## F at the coincidence interface of Ir(111) with bcc Ta(110), most stable site, one solute atom per 0.77 nm², matched at 6:5 surface cells, rotated by 19.5°, Ta strained by 0.8% and -1.3%
r2SCAN results
remark: an idealized interface, with no sites tried inside the Ta
distance from the F solute to the nearest Ta atom: 2.06 Å
q_Bader of the F solute: -0.87 e
V_Vor(F solute): 12.1 Å³